gas-phase reaction Rh(allyl)3 + H2 → Rh(allyl)2H + propene / transition-state theory on PBE0-D3(BJ) (remark: not checked against measurements; oxidative addition wasn't searched) / log10 of the pseudo-first-order rate coefficient (s⁻¹) at 200 °C under 100 Pa of the co-reactant -5.7 / log10 of the pseudo-first-order rate coefficient (s⁻¹) at 300 °C under 100 Pa of the co-reactant -4.0 / log10 of the pseudo-first-order rate coefficient (s⁻¹) at 400 °C under 100 Pa of the co-reactant -2.9
one Ru atom on free-standing pristine monolayer 1H-WS2, at the transition state for passing through / r2SCAN+rVV10 / distance from the sheet's mid-plane 0.65 angstrom / QTAIM charge of Ru 0.22 e / Hirshfeld spin moment of Ru 0.00 μ_B / spin moment of the whole cell (N↑ − N↓) 0 μ_B / closest Ru–S distance 2.23 angstrom / closest Ru–W distance 2.39 angstrom
amorphous In-Ga-Zn oxide (In:Ga:Zn = 5:1:6), O atom (bonded to 2 In and 2 Zn; 3.26 Å from the defect) at interstitial H (charge +1; as a hydroxyl; nearest metals Zn at 2.3 Å, Zn at 2.5 Å, In at 2.5 Å, In at 2.7 Å and In at 2.9 Å) / HSE06 on r2SCAN geometries (remark: such values missed their lab check; a learned potential made the glass) / ¹⁷O quadrupolar coupling constant C_Q -1.86 MHz
splitting of SiF2N(CH3)2* into N(CH3)2* and SiF2* on the NiSi2(111) surface with silicon as the outermost layer / harmonic transition-state theory on optB88-vdW//rev-vdW-DF2 (remark: the same calculation in rev-vdW-DF2 missed its lab check on barriers) / log₁₀ of the forward rate constant kf (s⁻¹) at 200 °C 7.1 / log₁₀ of the forward rate constant kf (s⁻¹) at 300 °C 8.2 / log₁₀ of the forward rate constant kf (s⁻¹) at 400 °C 9.0 / log10 of the backward rate constant in site⁻¹ s⁻¹ at 300 °C and unit coverages 9.1
layer of SiO2 on top of Si3N4, N atom (bonded to 4 Si at 1.74 to 2.02 Å; 2.4 Å from the defect's centre; 6.1 Å into the amorphous Si3N4 from the interface) at an N vacancy (charge -3; 4.6 Å into the amorphous Si3N4 from the interface) in a stack / PBEsol ΔSCF on HSE06 geometries (remark: atoms' shifts narrowly missed their lab check; one small model of the interface; atoms move off their sites) / ΔEB(N 1s) referenced to the average line position inside the a-Si3N4 layer without the defect -1.72 eV / nitrogen 1s chemical shift excluding final-state screening, referred to the average photoemission line inside the amorphous Si3N4 film without the defect -1.56 eV / total minus initial-state N 1s BE shift, both measured from the mean line inside the amorphous Si3N4 with the defect absent -0.16 eV
hydroxylated α-cristobalite SiO2(101) with 4.9 single silanols per nm², reaction O-Sn(NMe2)3* + NH2 → O-Sn(NMe2)2(NMeCH2)* + NH3 (hydrogen abstraction by a radical; following O-H* + Sn(NMe2)4 → O-Sn(NMe2)3* + HNMe2; the grafted Sn is bonded to one O of the surface), 1.63 nm² cell / r2SCAN+rVV10 / Bader charge of the reacting C atom at the transition state 0.36 e / Bader charge of the reacting H atom at the transition state 0.14 e / Bader charge of the reacting N atom at the transition state -0.84 e
gas-phase dissociative electron attachment e⁻ + MoMeF4 → MoF4⁻ + CH3 / ωB97M-V//ωB97X-D3(BJ) (remark: not checked against measurements) / thermochemical onset at 0 K -0.63 eV
gas-phase dissociation GeH(OMe)3⁻ → GeH(OMe)2 + OCH3⁻ / ωB97M-V//ωB97X-D3(BJ) (remark: not checked against measurements; the ion is at best metastable) / dissociation energy D_0 2.10 eV
aqueous species VF6³⁻, octahedral, triplet / ωB97M-V/SMD//B3LYP-D4 with no outer waters / HOMO eigenvalue -7.703 eV / E_LUMO (possibly a diffuse state) 1.187 eV / solvation energy ΔE_solv in implicit solvent -1907.1 kJ mol⁻¹ / dipole moment about the center of mass 0.01 D
a-Al2O3 with a surface OH coverage of 7.2 per nm², reaction [C6H6N]* + Mo(cht)(CO)3 → [C6H6N]Mo(cht)(CO)2* + CO (Mo(cht)(CO)3 = tricarbonyl(cycloheptatriene)molybdenum) at a full inhibitor layer of aniline (bound by aniline + OH* → C6H6N* + H2O; 4.5 per nm²), less one molecule per cell,, 1.11 nm² cell, gas at 10 Pa / transition-state theory on optB88-vdW//r2SCAN+rVV10 (remark: not checked against measurements; a spectator ligand has slipped on or left its metal; from a constrained structure, not a true saddle; one patch of a glass that a learned potential made; the slab has a lower form; with estimated vibrations) / log10 of the net turnover frequency in s⁻¹ at 150 °C, neglecting competing reactions -18.7 / log10 of the net turnover frequency in s⁻¹ at 250 °C, neglecting competing reactions -15.6 / log10 of the net turnover frequency in s⁻¹ at 350 °C, neglecting competing reactions -13.4
Si, Sn-vacancy complex (V_Si–Sn_Si), charge 0, spin 1, about D3d symmetry / r2SCAN on HSE06 geometries (remark: such values missed their lab check; the ground state is unsure; not corrected for spin contamination) / DSS 233 MHz / absolute value of the rhombic ZFS parameter E (spin-spin part) 0.00 MHz
gas-phase dissociation Si(CH2tBu)(OMe)3⁺ → Si(CH2tBu)(OMe)2⁺ + OCH3 / ωB97M-V//ωB97X-D3(BJ) (remark: not checked against measurements) / dissociation energy D_0 1.92 eV
a-Al2O3/a-InGaZn4O7 stack, O atom (bonded to 1 H at 0.96 Å and 2 Al at 1.79 to 1.81 Å; bonded to the added H; 4.3 Å into the amorphous Al2O3 from the interface) at an O vacancy with added 2 H (charge +2; 1.4 Å into the amorphous Al2O3 from the interface) in a stack / HSE06 ΔSCF (remark: atoms' shifts narrowly missed their lab check; one small model of the interface; includes a wider rearrangement of the stack; includes this model's interface dipole) / ΔEB(O 1s) referenced to the average line position inside the a-InGaZn4O7 layer without the defect 2.35 eV
Ru on Mo's site in free-standing monolayer 2H-MoTe2 / HSE06 (remark: such sites, shapes and spins missed their lab check) / μ_spin, net, at charge 0 0.0 μ_B / shortest Ru–Te bond length, charge state 0 2.57 angstrom / Bader charge on Ru (q = 0) -0.18 e / shortest Ru–Te bond length, charge state -1 2.58 angstrom / Bader charge on Ru (q = -1) -0.16 e
GaN, F–P defect pair (F_i–P_N), charge +3, atom: Ga with 2 N at 1.83 to 1.85 Å and 1 P at 2.15 Å, 2.2 Å from the defect / PBEsol ΔSCF on r2SCAN geometries (remark: such values missed their lab check, which had only other elements) / Ga 2p core-electron binding energy shift (ΔCEBE) relative to the pristine lattice 1.62 eV
Al(110) slab, initially bare, with N surface coverage of 4.4 atoms per square nanometre, 0.90 nm² cell / r2SCAN+rVV10 (remark: a rebuilt layer, which a real surface needn't reach; from a provisional projection) / average N-Al ICOHP for added N bonded to 4 Al (at least one of them more than 0.6 Å above the N) -5.09 eV / average N-Al bond order (ICOBI) for added N bonded to 4 Al (at least one of them more than 0.6 Å above the N) 0.59
step in which adsorbed MoO(OH)Cl2 and adsorbed H react to give adsorbed MoOCl2 and adsorbed H2O on Mo(111) / harmonic transition-state theory on optB88-vdW//rev-vdW-DF2 (remark: the same calculation in rev-vdW-DF2 missed its lab check on barriers; the saddle is only one stage's, and another may be higher; DFT didn't follow the whole path) / log10 k_fwd (s⁻¹ per site, unit coverages) at 200 °C -6.3 / log10 k_fwd (s⁻¹ per site, unit coverages) at 300 °C -2.8 / log10 k_fwd (s⁻¹ per site, unit coverages) at 400 °C -0.4 / log10 of the backward rate constant in site⁻¹ s⁻¹ at 300 °C and unit coverages 5.3
wurtzite Al0.75Sc0.25N co-doped with Ca (2.08% of cation sites) and Zr (2.08% of cation sites), stress-free, one quasi-random Al34Sc12ZrCaN48 cell / PBEsol / longitudinal sound velocity v33^D 8.80 km/s
InP (F-43m) at a substitutional Be doping level of 7.3×10²⁰ cm⁻³ (In-site dopant fraction x = 3.7%), periodic array of neutral dopants, at the undoped r2SCAN+rVV10 lattice, no spin-orbit coupling / LAK on r2SCAN geometries (remark: the same calculation in HSE06 missed its lab check) / ΔEBM (pristine host, rigid-band model, equal hole density) 0.347 eV / rigid-band optical mass of the undoped host at the same hole density 0.555 m_0 / unscreened plasma energy Ep for an equal density of holes in the frozen band structure of the undoped crystal 1.34 eV
adlayer of RuCp on Ru(10-15), 1.35 nm² cell / optB88-vdW//rev-vdW-DF2 (remark: not checked against measurements; at best metastable in rev-vdW-DF2) / average formation energy per adsorbate at a coverage of 3.7 nm⁻², relative to bulk Ru and gas-phase CH4 and H2 4.68 eV
RuSn2 (I4/mcm), r2SCAN structure / LAK + Boltzmann transport with a constant mean free path (remark: the same calculation in r2SCAN missed its lab check; a component's sign depends on the scattering that is assumed) / initial slope dρ_H/dB of the ordinary Hall resistivity for B ∥ a at 295 K (negative if electron-like) 1.84 ×10⁻¹⁰ m³/C / low-field ordinary Hall coeff. (295 K, B ∥ c, n-type negative) 1.29 ×10⁻¹⁰ m³/C / direction-averaged ordinary low-field Hall coefficient RH at 295 K (negative for electrons) 1.66 ×10⁻¹⁰ m³/C
gas-phase ion-pair formation e⁻ + RhCp(CO) → Rh(CO)⁺ + Cp⁻ + e⁻ / ωB97M-V//ωB97X-D3(BJ) (remark: not checked against measurements; unsure, as CCSD(T) disagrees; a ground state's spin is unsure) / thermochemical onset at 0 K 8.74 eV
non-crystalline InGaZnO4, O atom (bonded to 2 In, 1 Ga and 1 Zn; 3.69 Å from the defect) at an O vacancy holding one H (charge +1; as H on metal; the missing O was bonded to 2 In and 1 Ga; nearest metals Ga at 1.8 Å, In at 2.2 Å, In at 3.0 Å, Ga at 3.7 Å and Ga at 3.7 Å) / r2SCAN (remark: not checked against measurements; a learned potential made the glass; without the cell's charged background, about 0.2 eV higher per unit of positive charge; with the core hole its sign may differ) / initial-state contribution to the O 1s binding energy shift from the average over O atoms in the defect-free film 0.48 eV / ΔEB(O 1s, initial state) with respect to the same site in the defect-free cell 0.10 eV
gas-phase dissociative ionization e⁻ + Mo(NtBu)2Br → Mo(NtBu)2 + Br⁺ + 2 e⁻ / ωB97M-V//ωB97X-D3(BJ) (remark: not checked against measurements; a ground state's spin is unsure) / thermochemical onset at 0 K 15.79 eV
interstitial C near the interface of SiO2 with the polar 4H-SiC faces, (0001) and (000-1), 2.2 Å into the amorphous SiO2 from interface 2, the C face, (000-1), of 4H-SiC against SiO2, bonded to 2 O + 1 Si at charge +2, bonded to 1 O + 2 Si at charge -2 / HSE06 (remark: one site in one model; a metastable level; includes a wider rearrangement of the stack; this method missed its lab check) / ε(+2/+1) − E_VBM, 4H-SiC 0.77 eV / ε(+2/+1) relative to the conduction band minimum of 4H-SiC, measured downward 2.36 eV / ε(+2/+1) − E_VBM, a-SiO2 3.04 eV / EC − Et (+2/+1, a-SiO2) 4.43 eV / ε(+1/0) − E_VBM, 4H-SiC 0.69 eV / ε(+1/0) relative to the conduction band minimum of 4H-SiC, measured downward 2.45 eV
WC-type NbN (P-6m2, no. 187), r2SCAN structure / r2SCAN with spin–orbit coupling + Boltzmann transport with a constant relaxation time (remark: the same calculation in r2SCAN missed its lab check on Hall coefficients for a constant mean free path) / initial slope dρ_H/dB of the ordinary Hall resistivity for B ∥ a at 295 K (negative if electron-like) 139 ×10⁻¹⁰ m³/C / low-field ordinary Hall coeff. (295 K, B ∥ c, n-type negative) 85.8 ×10⁻¹⁰ m³/C / direction-averaged ordinary low-field Hall coefficient RH at 295 K (negative for electrons) 121 ×10⁻¹⁰ m³/C
cubic BAs (F-43m, no. 216), Si incorporated on the B sublattice, charge +1, no free-carrier scattering / r2SCAN + T-matrix and Boltzmann transport (remark: this method missed its lab check on dopants that give free carriers) / defect concentration at which κ_latt(300 K) is 10% below its defect-free value 1.2e+18 cm^-3 / defect concentration at which κ_latt(300 K) is 50% below its defect-free value 1.5e+19 cm^-3
TaP (I41md, no. 109), freestanding 1.16 nm (100) film, 7 atomic layers, 300 K, current along [010] / PBEsol on rescaled r2SCAN geometries (remark: not checked against measurements) / ballistic Landauer conductance per unit width at μ − EF = -0.2 eV 4.59 G₀/nm / ballistic Landauer conductance per unit width at μ − EF = -0.1 eV 4.21 G₀/nm / ballistic Landauer conductance per unit width at μ − EF = +0.1 eV 3.68 G₀/nm / ballistic Landauer conductance per unit width at μ − EF = +0.2 eV 3.23 G₀/nm
Ti(CH3CH(CH3)O)4(NH2) adsorbed on N/Ti-terminated TiN(100) / rev-vdW-DF2 / smallest bond length between Ti of the adsorbate and N of the surface 2.08 angstrom / shortest Ti-Ti bond length at the adsorbate/surface interface 3.03 angstrom / smallest bond length between O of the adsorbate and Ti of the surface 2.06 angstrom / smallest bond length between N of the adsorbate and Ti of the surface 2.14 angstrom / maximum C–C bond distance in the adsorbate 1.53 angstrom / longest titanium-oxygen bond length in the adsorbate 2.03 angstrom
CH3CH2CH2CH3 surface species on a CoSi2(111) slab with silicon termination / r2SCAN+rVV10//rev-vdW-DF2 (remark: the same calculation in rev-vdW-DF2 missed its lab check on binding energies) / ΔG_ads (harmonic approximation, 200 °C, 10 Pa) 0.76 eV / ΔG_ads (harmonic approximation, 300 °C, 10 Pa) 0.98 eV / ΔG_ads (harmonic approximation, 400 °C, 10 Pa) 1.20 eV
gaseous AlMe2(NCO), name: (isocyanato)dimethylaluminium / ωB97M-V//ωB97X-D3(BJ) / ΔE for cation relaxation from the neutral equilibrium structure -0.52 eV
Si3Ge (P-4m2) containing 1.5×10²¹ Sb atoms/cm³ in place of 4.17% of the Si atoms, ordered alloy, periodic array of neutral dopants, site beside 2 Si and 2 Ge, at the undoped r2SCAN lattice, site symmetry mm2, no spin-orbit coupling / HSE06 on r2SCAN geometries (remark: not checked against measurements; another form is close in energy, and other methods may prefer it; the sampled k-points may miss some valleys) / penetration of the Fermi level into the conduction band 0.534 eV